Formula  Symmetry  System  Functional  Er off-site displacement, q = +1 [Å]
ordered Hf0.5Zr0.5O2  Cmmm, #65  Er at the Zr position (Er_Zr)  DD-RSH-CAM  0.11